Computed values

Ir2La4Sn (Cmcm, No. 63) by DFT (r2SCAN) → small-sphere absorption in water over the 400–700 nm range 14 μm²/μm³, small-sphere absorption in water over the 700–1350 nm range 4.9 μm²/μm³
La5P8Y3 (R-3m, No. 166) by r²SCAN+rVV10 → small-sphere absorption in water over the 400–700 nm range 11 μm²/μm³, small-sphere absorption in water over the 700–1350 nm range 4.6 μm²/μm³